Relaxed structures from a DFT study of a regular Si-O bond near the interface of SiO2 on the polar faces of Al0.25Ga0.75N

They can include metastable forms and reference structures, such as a clean host or a free molecule. Learned potentials proposed many of the starting structures, and made any amorphous part.

A reaction's end (Al20Ga59H8N75O74Si33), relaxed in r2SCAN:
269
Lattice="11.4786 0 0 -0.4415 11.4701 0 0.8757 -0.6175 24.9292" pbc="T T T"
N 8.511 7.177 0.513
N 2.324 8.841 0.453
N 4.659 11.074 0.576
N 9.439 4.157 0.678
N 6.269 4.9 0.74
N 3.328 5.722 0.718
N 0.188 6.445 0.71
N 5.442 7.951 0.686
N 1.073 3.399 0.845
N 10.783 9.568 0.85
N 1.916 0.424 0.88
N 10.415 1.134 0.922
N 7.265 1.914 0.855
N 4.173 2.7 0.937
N 7.821 10.348 0.857
Ga 10.326 7.717 1.235
Ga 4.124 9.318 1.217
Ga 6.822 0.1 1.347
Ga 3.785 0.855 1.305
Ga 11.191 4.699 1.34
Ga 8.064 5.401 1.255
Ga 1.953 7.036 1.266
Ga 7.247 8.534 1.311
Al 1.085 10.073 1.284
Ga 9.056 2.394 1.401
Ga 2.829 3.977 1.42
Al 5.055 6.186 1.37
Al 9.526 10.864 1.445
Al 0.632 1.665 1.461
Ga 5.949 3.175 1.49
N 8.097 5.456 3.237
N 2.032 7.03 3.248
N 10.336 7.736 3.212
N 4.167 9.245 3.221
N 1.16 9.997 3.2
N 6.833 0.106 3.298
N 3.788 0.867 3.28
N 0.686 1.659 3.322
N 9.037 2.416 3.345
N 11.231 4.701 3.284
N 5.068 6.234 3.272
N 7.219 8.5 3.258
N 9.51 10.811 3.314
N 5.972 3.214 3.4
N 2.871 4.008 3.353
Ga 2.013 0.343 3.873
Ga 10.389 1.14 3.937
Ga 4.188 2.664 3.94
Ga 1.095 3.45 3.946
Ga 9.456 4.219 3.924
Al 6.384 4.983 3.906
Al 3.321 5.764 3.893
Ga 0.228 6.497 3.866
Ga 8.579 7.232 3.881
Al 5.485 8.006 3.861
Al 2.446 8.777 3.878
Ga 10.845 9.516 3.867
Ga 7.726 10.294 3.907
Ga 4.637 11.038 3.919
Ga 7.276 1.888 3.965
N 2.027 0.359 5.818
N 6.415 4.975 5.797
N 3.308 5.78 5.791
N 0.278 6.475 5.837
N 8.614 7.257 5.831
N 5.501 8.047 5.776
N 2.493 8.762 5.804
N 10.862 9.533 5.815
N 10.409 1.136 5.871
N 7.284 1.854 5.902
N 4.205 2.664 5.88
N 1.081 3.467 5.877
N 9.529 4.23 5.871
N 7.715 10.335 5.86
N 4.691 11.03 5.89
Ga 2.876 3.982 6.439
Al 11.272 4.728 6.444
Al 2.014 7.012 6.418
Ga 10.396 7.756 6.45
Al 4.228 9.279 6.447
Al 6.866 0.106 6.483
Ga 3.786 0.859 6.479
Ga 0.713 1.643 6.472
Ga 9.07 2.417 6.467
Ga 5.991 3.195 6.489
Ga 8.164 5.477 6.504
Ga 5.095 6.246 6.455
Ga 7.282 8.532 6.464
Ga 1.149 10.053 6.455
Ga 9.52 10.804 6.452
N 11.288 4.721 8.325
N 2.037 7.009 8.327
N 6.896 0.125 8.385
N 3.786 0.902 8.439
N 0.783 1.611 8.415
N 9.088 2.407 8.392
N 5.983 3.223 8.449
N 2.937 3.954 8.368
N 5.168 6.226 8.425
N 10.391 7.781 8.392
N 7.276 8.511 8.419
N 4.293 9.261 8.377
N 1.184 10.119 8.417
N 9.549 10.802 8.387
N 8.133 5.457 8.458
Al 4.224 2.697 8.94
Ga 2.484 8.798 8.944
Ga 10.445 1.137 8.975
Ga 1.151 3.454 8.988
Ga 9.532 4.197 9.013
Ga 3.38 5.725 9.016
Ga 0.239 6.502 8.972
Al 5.571 7.971 9.008
Ga 7.784 10.302 9.034
Ga 4.703 11.097 9.015
Al 2.073 0.382 9.075
Ga 7.328 1.914 9.059
Al 6.419 4.955 9.117
Ga 8.632 7.251 9.075
Ga 10.889 9.553 9.052
N 4.197 2.734 10.774
N 10.486 1.183 10.875
N 1.139 3.443 10.904
N 9.559 4.147 10.921
N 0.297 6.561 10.912
N 5.526 7.979 10.913
N 2.55 8.769 10.936
N 2.11 0.403 11.029
N 7.385 1.909 11.034
N 3.322 5.782 10.986
N 8.646 7.244 11.016
N 10.945 9.576 10.99
N 7.85 10.3 10.977
N 4.722 11.05 11.042
N 6.407 4.928 11.087
Al 2.022 7.031 11.262
Al 4.287 9.273 11.262
Al 0.751 1.697 11.493
Ga 11.317 4.732 11.544
Ga 9.632 10.883 11.51
Ga 3.916 1.007 11.561
Al 9.17 2.408 11.554
Ga 5.923 3.076 11.569
Ga 2.879 3.954 11.62
Ga 8.251 5.416 11.635
Ga 7.305 8.511 11.591
Ga 6.984 0.114 11.68
Ga 10.429 7.796 11.716
Ga 1.222 10.06 11.688
Ga 5.078 6.22 11.791
O 5.056 1.865 13.021
H 2.931 3.905 13.136
O 0.613 1.726 13.206
O 9.441 2.184 13.241
H 10.39 7.934 13.244
O 11.343 5.182 13.302
O 6.739 8.643 13.329
O 10.448 -0.253 13.391
O 8.645 5.218 13.379
O 1.503 9.486 13.404
O 7.228 -0.14 13.456
O 4.917 6.106 13.619
Si 10.674 1.359 13.856
H 9.452 10.623 14.034
Si 10.022 5.233 14.21
Si 6.964 9.945 14.243
Si 5.068 2.235 14.627
O 3.239 7.821 14.584
O 6.263 3.352 14.742
Si 2.448 9.244 14.676
O 8.559 9.835 14.738
O 3.579 10.428 14.673
H 8.888 8.926 14.756
Si 4.063 6.45 14.949
O 3.604 2.76 15.07
O 2.926 5.305 15.238
O 9.949 6.562 15.195
O 10.086 4.034 15.294
O 10.757 1.503 15.463
O 6.017 9.974 15.549
O 5.427 0.972 15.563
O 1.076 3.4 15.822
Si 2.634 3.822 15.828
Si 4.689 10.87 15.782
O 7.635 5.493 15.873
Si 11.013 2.995 16.088
Si 6.983 4 16.052
O 1.676 9.315 16.076
Si 8.82 6.524 16.343
O 4.94 6.593 16.36
O 8.398 8.077 16.632
O 7.998 2.934 16.711
O 10.668 9.534 16.659
O 5.781 4.231 17.116
Si 0.67 9.298 17.314
Si 9.214 9.299 17.347
O 4.161 10.581 17.273
O 3.012 3.783 17.381
O 8.302 10.624 17.525
O 10.461 2.966 17.625
Si 5.458 5.723 17.669
O 9.364 5.998 17.774
Si 8.889 2.853 18.071
O 0.776 7.857 18.066
O 1.064 10.49 18.364
O 6.811 6.191 18.495
Si 4.979 -0.465 18.792
Si 8.143 -0.08 18.841
O 8.623 1.454 18.814
Si 3.014 4.569 18.77
O 4.287 5.583 18.777
O 6.556 -0.192 18.859
O 9.652 8.892 18.858
O 1.683 5.474 18.953
Si 8.297 5.648 18.953
O 4.232 0.938 19.098
O 8.392 4.03 19.091
Si 1.219 6.97 19.349
O 4.122 9.777 19.773
Si 1.373 -0.445 19.903
O 3.122 3.385 19.855
O 2.481 7.692 20.055
O 1.909 1.066 20.156
Si 3.365 1.819 20.151
Si 9.647 9.809 20.201
O 8.281 10.666 20.182
O 8.782 6.366 20.312
O 10.851 10.888 20.308
O 11.448 6.8 20.373
Si 3.039 9.048 20.731
O 1.789 10.071 20.889
Si 10.03 7.065 21.078
O 9.785 8.655 21.308
O 4.243 1.87 21.511
O 5.81 -0.237 22.036
O 3.578 8.662 22.22
Si 5.231 1.16 22.559
O 10.037 6.439 22.594
O 6.126 8.65 23.14
O 5.368 4.212 23.213
O 6.427 1.951 23.329
O 11.49 4.285 23.264
O 2.769 4.706 23.347
O 1.537 7.318 23.274
O 10.236 1.907 23.378
O 8.791 4.077 23.382
O 7.385 6.252 23.416
O 1.584 0.876 23.496
O 4.673 6.629 23.544
Ga 6.037 10.397 23.489
O 8.229 -0.561 23.556
O 8.703 8.328 23.634
Si 2.696 8.374 23.57
O 10.36 10.335 23.603
O 4.167 0.614 23.735
Ga 7.027 3.719 23.714
Ga 1.201 5.569 23.682
Si 8.933 6.743 23.724
O 2.006 9.858 23.719
Si 10.231 3.454 23.788
Si 4.22 5.086 23.845
Si 6.146 7.257 23.838
Ga 11.316 0.579 23.869
Si 8.887 9.864 24.014
Si 2.743 -0.06 24.052
H 1.976 2.769 24.749
H 8.114 1.264 24.759
H 11.606 9.043 24.758
H 5.147 2.119 24.852

A reaction's end (Al20Ga59H8N75O74Si33), relaxed in r2SCAN:
269
Lattice="11.4786 0 0 -0.4415 11.4701 0 0.8757 -0.6175 24.9292" pbc="T T T"
N 2.272 8.821 0.434
N 8.466 7.161 0.486
N 4.594 11.04 0.575
N 9.375 4.136 0.669
N 6.216 4.872 0.736
N 3.27 5.696 0.705
N 0.133 6.426 0.688
N 5.395 7.91 0.673
N 1.006 3.371 0.837
N 10.725 9.541 0.832
N 7.753 10.304 0.829
N 1.848 0.393 0.854
N 10.345 1.115 0.921
N 7.196 1.882 0.857
N 4.104 2.674 0.943
Ga 8.004 5.385 1.248
Ga 10.266 7.69 1.226
Ga 4.066 9.276 1.209
Ga 6.762 0.063 1.344
Ga 3.714 0.825 1.302
Ga 11.127 4.678 1.328
Ga 1.894 7.009 1.257
Ga 7.189 8.495 1.302
Al 1.022 10.043 1.273
Ga 8.983 2.373 1.399
Ga 2.758 3.953 1.417
Al 4.992 6.151 1.368
Al 9.456 10.833 1.425
Al 0.566 1.635 1.453
Ga 5.881 3.147 1.492
N 8.005 5.422 3.233
N 1.944 6.984 3.243
N 10.246 7.692 3.201
N 7.129 8.458 3.246
N 4.077 9.198 3.21
N 1.072 9.956 3.187
N 6.743 0.062 3.291
N 3.696 0.828 3.275
N 0.597 1.618 3.313
N 8.943 2.38 3.339
N 2.779 3.97 3.35
N 11.141 4.663 3.271
N 4.977 6.19 3.268
N 9.414 10.768 3.295
N 5.878 3.179 3.403
Ga 10.751 9.473 3.85
Ga 1.919 0.3 3.87
Ga 10.293 1.097 3.92
Ga 4.091 2.626 3.941
Ga 1.002 3.41 3.94
Ga 9.364 4.183 3.917
Al 6.289 4.947 3.916
Al 3.233 5.719 3.902
Ga 0.134 6.452 3.868
Ga 8.485 7.195 3.885
Al 5.394 7.959 3.858
Al 2.351 8.731 3.871
Ga 7.631 10.247 3.906
Ga 4.542 10.994 3.911
Ga 7.178 1.847 3.961
N 1.905 0.305 5.814
N 6.294 4.937 5.81
N 3.202 5.718 5.805
N 0.155 6.414 5.841
N 8.491 7.212 5.836
N 5.383 7.99 5.768
N 2.371 8.7 5.795
N 10.741 9.476 5.793
N 10.284 1.079 5.851
N 7.156 1.805 5.894
N 4.081 2.616 5.882
N 0.965 3.412 5.87
N 9.413 4.182 5.862
N 7.589 10.275 5.858
N 4.565 10.975 5.877
Ga 8.947 2.366 6.447
Al 1.897 6.943 6.415
Ga 10.272 7.708 6.449
Al 4.107 9.217 6.437
Ga 1.02 9.992 6.439
Ga 9.397 10.744 6.434
Al 6.736 0.052 6.476
Ga 3.665 0.807 6.475
Ga 0.58 1.59 6.46
Ga 5.865 3.152 6.49
Ga 2.748 3.923 6.462
Al 11.153 4.659 6.453
Ga 8.049 5.428 6.51
Ga 4.98 6.21 6.498
Ga 7.145 8.473 6.489
N 11.154 4.618 8.338
N 1.9 6.911 8.316
N 4.14 9.184 8.347
N 6.732 0.064 8.37
N 3.631 0.843 8.438
N 0.607 1.536 8.398
N 8.939 2.35 8.361
N 5.83 3.185 8.447
N 2.776 3.872 8.403
N 10.245 7.726 8.393
N 1.026 10.043 8.399
N 9.403 10.722 8.362
N 8.004 5.399 8.46
N 5.029 6.199 8.493
N 7.101 8.441 8.451
Ga 0.084 6.418 8.932
Ga 2.341 8.713 8.904
Al 1.897 0.315 9.017
Ga 10.263 1.055 8.958
Ga 7.18 1.865 9.025
Al 4.086 2.635 8.953
Ga 9.384 4.122 9.022
Ga 3.245 5.639 9.04
Ga 7.636 10.241 9.011
Ga 4.534 10.989 8.998
Ga 0.995 3.334 9.054
Al 6.294 4.908 9.137
Ga 8.483 7.195 9.091
Al 5.388 7.964 9.134
Ga 10.733 9.496 9.071
N 10.241 1.068 10.841
N 4.059 2.663 10.806
N 2.317 8.632 10.835
N 9.403 4.061 10.936
N 11.598 6.434 10.853
N 7.671 10.246 10.923
N 1.913 0.319 10.962
N 7.233 1.864 10.97
N 0.958 3.231 11.01
N 3.177 5.665 11.039
N 8.503 7.192 11.028
N 4.491 10.965 10.991
N 6.297 4.889 11.098
N 5.302 8.033 11.112
N 10.78 9.524 11.056
Al 1.84 6.897 11.177
Ga 3.709 0.905 11.361
Ga 6.761 0.065 11.511
Ga 11.173 4.618 11.52
Al 0.463 1.444 11.58
Al 9.004 2.315 11.554
Ga 5.811 3.04 11.6
Al 3.9 9.276 11.632
Ga 1.118 9.986 11.568
Ga 9.421 10.799 11.62
Ga 2.714 3.828 11.684
Ga 8.145 5.368 11.678
Ga 10.293 7.696 11.719
Ga 7.181 8.49 11.652
Ga 4.964 6.181 11.798
O 11.539 0.662 13.1
O 5.219 2.081 13.108
O 2.621 9.675 13.08
O 9.359 2.113 13.236
H 2.783 3.74 13.206
O 11.428 5.12 13.248
H 10.504 7.811 13.233
O 6.826 -0.194 13.278
O 8.735 5.272 13.392
O 7.42 8.782 13.441
O 5.089 6.101 13.634
O 9.003 10.885 13.654
Si 7.399 10.282 14.011
Si 10.194 0.99 14.06
Si 10.132 5.237 14.186
Si 5.335 2.366 14.692
O 3.53 7.864 14.707
Si 2.985 9.37 14.677
O 6.499 3.521 14.837
O 4.165 10.417 14.913
Si 4.304 6.468 14.992
O 3.868 2.825 15.206
O 10.21 3.993 15.223
O 10.186 6.553 15.181
O 3.133 5.372 15.271
O 8.706 0.937 15.361
O 11.064 1.519 15.373
O 6.768 10.277 15.531
O 5.803 1.133 15.637
H 8.468 1.829 15.7
O 1.291 3.47 15.707
Si 2.84 3.89 15.848
O 1.823 9.505 15.793
O 7.841 5.664 15.94
Si 5.335 11 15.853
Si 11.245 3.012 15.963
Si 7.196 4.178 16.131
H 8.859 0.389 16.159
Si 9.05 6.723 16.296
O 5.195 6.643 16.379
O 8.7 8.316 16.493
O 10.927 9.756 16.703
O 8.23 3.089 16.773
O 6.034 4.337 17.245
Si 0.978 9.435 17.178
O 3.13 3.897 17.417
Si 9.484 9.435 17.367
O 4.884 10.635 17.359
O 10.744 3.062 17.537
O 8.601 10.807 17.607
Si 5.682 5.843 17.734
O 9.568 6.272 17.767
O 1.047 7.984 17.942
Si 9.214 3.033 18.091
O 1.504 10.575 18.229
O 7.022 6.349 18.546
Si 3.215 4.701 18.789
O 4.474 5.734 18.796
Si 5.388 -0.381 18.906
O 8.969 1.637 18.855
Si 8.536 5.851 18.947
O 9.826 8.952 18.871
Si 8.497 0.107 18.984
O 1.893 5.613 18.984
O 4.51 0.971 19.115
O 8.731 4.235 19.071
O 6.922 0.029 19.16
Si 1.417 7.126 19.294
Si 1.723 -0.315 19.745
O 3.429 3.507 19.848
O 4.487 9.805 19.804
O 2.11 1.245 19.932
O 2.641 7.902 20
Si 3.595 1.919 20.083
O 11.219 10.905 20.134
Si 9.98 9.883 20.201
O 8.977 6.547 20.326
O 11.634 6.928 20.313
O 8.685 10.838 20.276
Si 3.302 9.183 20.73
O 2.18 10.349 20.82
Si 10.252 7.17 21.106
O 10.108 8.769 21.343
O 4.323 1.906 21.519
O 5.78 -0.258 22.073
O 3.648 8.701 22.249
Si 5.23 1.149 22.597
O 10.143 6.485 22.601
O 6.143 8.621 23.144
O 5.34 4.177 23.215
O 1.567 7.289 23.204
O 11.466 4.256 23.267
O 2.738 4.682 23.324
O 6.428 1.923 23.377
O 10.178 1.9 23.36
O 8.765 4.094 23.358
O 7.393 6.244 23.382
O 8.18 -0.575 23.549
O 1.528 0.864 23.48
O 4.663 6.595 23.52
O 8.721 8.322 23.546
Si 2.688 8.372 23.54
Ga 5.994 10.357 23.518
O 10.314 10.343 23.611
O 4.11 0.622 23.725
Ga 7.005 3.705 23.723
Ga 1.175 5.556 23.665
Si 8.948 6.738 23.679
O 1.963 9.843 23.662
Si 10.19 3.445 23.781
Si 4.187 5.059 23.832
Si 6.135 7.219 23.824
Ga 11.262 0.584 23.876
Si 2.69 -0.076 24.024
Si 8.841 9.847 23.99
H 1.912 2.74 24.74
H 11.548 9.017 24.74
H 8.032 1.236 24.761
H 5.076 2.101 24.86

A reaction's end (Al20Ga59H8N75O74Si33), relaxed in r2SCAN:
269
Lattice="11.4786 0 0 -0.4415 11.4701 0 0.8757 -0.6175 24.9292" pbc="T T T"
N 8.514 7.176 0.516
N 2.329 8.838 0.457
N 4.665 11.072 0.579
N 9.444 4.155 0.681
N 6.274 4.898 0.743
N 3.333 5.72 0.722
N 0.194 6.442 0.715
N 5.446 7.95 0.689
N 1.079 3.397 0.848
N 1.922 0.422 0.884
N 10.421 1.132 0.925
N 7.271 1.911 0.858
N 4.179 2.698 0.94
N 10.789 9.566 0.853
N 7.826 10.347 0.859
Ga 10.332 7.714 1.238
Ga 4.13 9.316 1.221
Ga 3.792 0.853 1.309
Ga 11.196 4.697 1.344
Ga 8.069 5.399 1.258
Ga 1.959 7.034 1.271
Ga 7.252 8.532 1.315
Al 1.09 10.07 1.287
Ga 6.828 0.097 1.351
Ga 9.062 2.392 1.404
Ga 2.835 3.975 1.423
Al 5.061 6.184 1.374
Al 9.532 10.862 1.448
Al 0.638 1.663 1.463
Ga 5.955 3.174 1.494
N 8.103 5.454 3.241
N 10.342 7.733 3.215
N 4.174 9.243 3.225
N 1.167 9.993 3.203
N 6.84 0.103 3.302
N 3.796 0.865 3.284
N 0.692 1.658 3.324
N 9.044 2.413 3.347
N 11.238 4.698 3.287
N 5.076 6.232 3.276
N 2.04 7.027 3.252
N 7.226 8.498 3.261
N 9.516 10.808 3.317
N 5.979 3.213 3.404
N 2.878 4.007 3.356
Ga 2.019 0.34 3.873
Ga 10.396 1.137 3.939
Ga 4.195 2.663 3.941
Ga 1.102 3.448 3.948
Ga 9.462 4.217 3.928
Al 6.391 4.983 3.912
Al 3.33 5.762 3.898
Ga 0.236 6.493 3.869
Ga 8.585 7.23 3.886
Al 5.493 8.003 3.867
Al 2.454 8.774 3.882
Ga 10.852 9.512 3.869
Ga 7.733 10.29 3.911
Ga 4.644 11.035 3.924
Ga 7.283 1.886 3.967
N 2.032 0.356 5.816
N 6.421 4.976 5.804
N 3.32 5.779 5.797
N 0.287 6.47 5.838
N 8.621 7.253 5.836
N 5.511 8.044 5.782
N 2.503 8.759 5.81
N 10.87 9.528 5.816
N 10.416 1.132 5.872
N 7.291 1.852 5.903
N 4.212 2.664 5.88
N 1.089 3.464 5.879
N 9.536 4.227 5.873
N 7.723 10.329 5.864
N 4.698 11.025 5.896
Ga 2.884 3.982 6.44
Al 11.279 4.725 6.447
Al 2.023 7.008 6.421
Al 6.875 0.102 6.483
Ga 3.79 0.858 6.474
Ga 0.72 1.64 6.473
Ga 9.078 2.413 6.469
Ga 5.998 3.194 6.49
Ga 8.173 5.473 6.511
Ga 5.106 6.248 6.471
Ga 10.405 7.75 6.452
Ga 7.29 8.528 6.474
Al 4.238 9.272 6.457
Ga 1.157 10.049 6.455
Ga 9.528 10.8 6.453
N 11.295 4.715 8.327
N 2.046 7.003 8.328
N 6.904 0.121 8.383
N 3.785 0.905 8.429
N 0.789 1.607 8.415
N 9.095 2.4 8.393
N 5.99 3.223 8.449
N 2.945 3.957 8.368
N 5.181 6.235 8.449
N 10.402 7.772 8.391
N 7.288 8.506 8.432
N 4.307 9.249 8.392
N 1.193 10.114 8.415
N 9.558 10.796 8.387
N 8.143 5.45 8.464
Al 4.229 2.697 8.934
Ga 2.489 8.791 8.944
Ga 10.452 1.13 8.976
Ga 1.16 3.45 8.987
Ga 9.541 4.187 9.018
Ga 3.389 5.725 9.025
Ga 0.249 6.495 8.977
Al 5.595 7.974 9.048
Ga 10.897 9.543 9.049
Ga 7.794 10.299 9.037
Ga 4.701 11.101 8.996
Al 2.078 0.378 9.072
Ga 7.333 1.912 9.055
Al 6.43 4.951 9.126
Ga 8.647 7.243 9.084
N 4.201 2.736 10.766
N 10.494 1.17 10.877
N 1.151 3.434 10.903
N 9.567 4.125 10.927
N 0.312 6.545 10.915
N 2.554 8.763 10.932
N 2.11 0.396 11.028
N 7.382 1.901 11.031
N 3.337 5.785 10.996
N 8.668 7.228 11.018
N 5.563 8.008 10.989
N 10.951 9.558 10.982
N 7.86 10.302 10.98
N 4.705 11.059 10.996
N 6.414 4.925 11.095
Al 4.283 9.29 11.242
Al 2.03 7.027 11.275
Al 0.756 1.691 11.487
Ga 11.327 4.719 11.544
Ga 9.645 10.864 11.507
Ga 6.962 0.099 11.637
Ga 3.915 1.009 11.551
Al 9.169 2.385 11.556
Ga 5.923 3.072 11.569
Ga 2.889 3.951 11.619
Ga 8.265 5.406 11.64
Ga 10.448 7.779 11.736
Ga 7.372 8.515 11.651
Ga 1.219 10.049 11.682
Ga 5.091 6.218 11.807
O 5.034 1.87 13.013
H 2.947 3.9 13.135
O 0.605 1.72 13.201
O 9.405 2.081 13.242
O 11.354 5.139 13.306
H 10.424 7.9 13.259
O 10.489 -0.32 13.393
O 6.942 -0.249 13.399
O 8.653 5.162 13.378
O 1.465 9.437 13.39
O 7.206 8.636 13.464
O 4.934 6.12 13.637
Si 10.679 1.31 13.844
H 9.439 10.674 14.086
Si 10.03 5.192 14.211
Si 6.965 9.978 14.3
Si 5.055 2.209 14.624
O 3.221 7.803 14.576
O 6.247 3.329 14.743
Si 2.406 9.213 14.665
O 3.501 10.429 14.668
Si 4.048 6.437 14.955
O 8.421 10.367 15.01
O 3.592 2.727 15.08
O 2.92 5.277 15.224
O 9.971 6.506 15.199
O 10.078 3.966 15.268
O 5.419 0.934 15.548
O 10.748 1.445 15.458
O 5.916 9.882 15.531
H 8.352 11.056 15.692
O 1.067 3.356 15.825
Si 2.624 3.796 15.826
Si 4.63 10.839 15.766
O 7.618 5.488 15.853
Si 6.969 3.998 16.042
Si 11.004 2.946 16.08
O 1.645 9.264 16.071
Si 8.8 6.542 16.298
O 4.907 6.585 16.372
O 8.374 8.095 16.57
O 7.979 2.921 16.701
O 10.657 9.55 16.688
O 5.772 4.227 17.112
Si 0.659 9.283 17.322
Si 9.194 9.273 17.328
O 4.116 10.577 17.269
O 3 3.772 17.379
O 8.309 10.636 17.546
O 10.441 2.922 17.615
Si 5.439 5.714 17.675
O 9.33 6.03 17.747
Si 8.867 2.848 18.064
O 0.748 7.85 18.086
O 1.088 10.477 18.358
O 6.788 6.194 18.495
O 6.536 -0.228 18.845
O 8.577 1.457 18.823
Si 2.998 4.552 18.771
O 4.274 5.56 18.787
Si 4.511 10.991 18.784
Si 8.119 -0.082 18.866
O 1.667 5.458 18.947
Si 8.283 5.661 18.932
O 9.582 8.856 18.851
O 4.227 0.934 19.098
O 8.388 4.041 19.067
Si 1.207 6.952 19.356
O 4.093 9.771 19.771
Si 1.365 -0.47 19.897
O 3.096 3.366 19.856
O 2.476 7.667 20.058
O 1.904 1.037 20.167
Si 3.355 1.804 20.156
Si 9.624 9.786 20.185
O 8.265 10.659 20.195
O 8.773 6.356 20.304
O 10.832 10.862 20.261
O 11.441 6.775 20.383
Si 3.021 9.029 20.733
O 1.757 10.036 20.893
Si 10.019 7.049 21.075
O 9.781 8.642 21.299
O 4.238 1.861 21.512
O 5.816 -0.239 22.036
O 3.574 8.653 22.218
Si 5.233 1.156 22.559
O 10.028 6.429 22.592
O 6.126 8.65 23.144
O 5.372 4.211 23.215
O 6.428 1.949 23.327
O 11.492 4.285 23.267
O 1.537 7.316 23.281
O 10.244 1.905 23.38
O 8.794 4.07 23.385
O 2.773 4.703 23.351
O 7.385 6.251 23.421
O 1.591 0.873 23.5
O 4.674 6.629 23.549
Ga 6.042 10.397 23.491
O 8.234 -0.562 23.558
O 8.707 8.328 23.634
Si 2.699 8.369 23.574
O 10.365 10.333 23.602
O 4.173 0.609 23.738
Ga 7.03 3.716 23.717
Ga 1.206 5.566 23.687
Si 8.933 6.742 23.728
O 2.013 9.855 23.723
Si 10.235 3.452 23.791
Si 4.224 5.085 23.849
Si 6.147 7.257 23.842
Ga 11.323 0.577 23.873
Si 8.892 9.863 24.016
Si 2.75 -0.063 24.056
H 8.12 1.262 24.762
H 1.982 2.769 24.752
H 11.612 9.04 24.761
H 5.154 2.116 24.855
